Simulation summary

[ωB97X-D3(BJ)] gaseous BaF2⁺, doublet, cation of: barium difluoride: stockholder (Hirshfeld) charge on Ba = 1.38 e, Hirshfeld charge per F atom = -0.19 e, Ba Hirshfeld spin population = -0.01, Hirshfeld ρs per F atom = 0.50
[ωB97X-D3(BJ)] gaseous Ba(OH)2, name: dihydroxobarium: stockholder (Hirshfeld) charge on Ba = 0.94 e, Hirshfeld charge per hydroxo ligand = -0.47 e